crystal & system & functional & remark & electronic energy of the product complex relative to the separated reactants [kJ/mol] \\
\hline
aqueous cleavage of the Si-O bond of Si(OH)2-O in the ring Si(OH)2O(Si(OH)2O) (a cluster model of strained SiO2) by water & 3 further explicit waters, in pure water, associative path & ωB97M-V/SMD//B3LYP-D4 & this method missed its lab check & -140.0 \\
the aqueous cleavage of the Si-O bond of Si(OH)3-OSi(OH)3 (a cluster model of SiO2) by OH⁻ & 6 further explicit waters, etchant at 1 mol/L, associative path & ωB97M-V/SMD//B3LYP-D4 & this method missed its lab check & -109.0 \\
reaction in which the F⁻ anion in water splits the Si–N bond of SiH-NH at one vertex of a Si$_4$(NH)$_6$ cage mimicking silicon nitride (all other vertices bearing H) & 3 further explicit waters, etchant at 1 mol/L, associative path & ωB97M-V/SMD//B3LYP-D4 & this method missed its lab check & -117.2 \\
aqueous cleavage of the Si-O bond of Si(OH)2-O in the ring Si(OH)2O(SiH2O) (a cluster model of strained SiO2) by water & 3 further explicit waters, in pure water, associative path & ωB97M-V/SMD//B3LYP-D4 & this method missed its lab check & -141.4 \\